First-principles data

## InGaZnO$_{4}$ in a low-density amorphous state at 5.24 g/cm³, Ga atom (bonded to 5 O; 2.37 Å from the defect) at interstitial H (charge -1; as a hydroxyl; nearest metals Ga at 2.4 Å, Zn at 2.5 Å, Ga at 3.1 Å, Ga at 3.6 Å and Zn at 3.6 Å)
HSE06 on r²SCAN geometries results
remark: such values missed their lab check; a learned potential made the glass; it may ionize in a larger cell; metals trap two of the electrons, and in HSE06 such forms are almost never as stable as charge +1; includes a lasting rearrangement of the glass; the sign means little, as η is near 1
quadrupole coupling C_Q of ⁷¹Ga: 11.1 MHz

## (101) surface of α-cristobalite SiO$_{2}$ with a single-silanol density of 4.9 nm⁻², C atom (in a molecule with no bond to the surface; bonded to 3 H and C; one of 8 alike) of intact adsorbed Hf(NEt2)4, adsorption density 0.61 nm⁻²
HSE06 ΔSCF on r²SCAN+rVV10 geometries results
remark: its lab check passed, but had no case like this; at best metastable, as a reacted form is lower
core-level C 1s binding energy (from the vacuum level of the adsorbate-free surface, calibrated to one measured line): 290.25 eV